formula  symmetry  case  functional  remark  net magnetization [μ_B/atom]
TlMnAsI6  P312  -  r2SCAN meta-GGA  -  0.56
Y₂FeC₂(001) slab  C2/m  11.3-Å-thick slab  DFT (PBEsol)  -  0.24
NiBi₂O₆  P4₂/mnm  -  DFT-LDA  doubtful  0.09
Ir2CoAl  -  (11-20) film, about 8 Å thick, with Cu for the outermost Al  HSE06 hybrid DFT  -  0.50
NpAs  Fm-3m  (001) surface, 14.3 Å film  optPBE-vdW  doubtful: the cell isn't fully relaxed  1.95
La₆CSb₂  -  (111) slab, slab thickness of about 12 Å, indexed in the ordered cell, La atoms nearest the surface replaced with Gd  DFT (PBEsol)  -  2.52
Co2Ni  I4/mmm  (100) surface, 6.1 Å film  DFT (PBEsol)  -  1.39
MgY₂CoO₆(11-20) slab  R-3  10.8-Å-thick slab  r2SCAN meta-GGA  -  0.20
Ti₂Pt₃Zn(100) slab  C2/m  4.1-Å-thick slab  r²SCAN+rVV10  -  0.04
Ba₂UMnS₂O₄  I4/mmm  -  PBEsol+SOC  -  0.50
Co₂Ni₂Cu₃  Cm  -  DFT (PBEsol)  -  0.56
ZrRuCo₄  F-43m  -  mBEEF  -  1.23
CsVSe₂(100) slab  C2/c  10.5-Å-thick slab  r²SCAN+D3(BJ)-ATM  -  0.50
elpasolite Rb₂NaCrF₆(110) slab  -  8.9-Å-thick slab  r2SCAN meta-GGA  -  0.30
MnFe₃Co₃  Fmm2  -  DFT (PBEsol)  -  1.97
MnFe₃Co  -  (010) slab, slab thickness of about 8 Å, indexed in the ordered cell, Mn atoms nearest the surface replaced with Pt  DFT (PBEsol)  -  1.98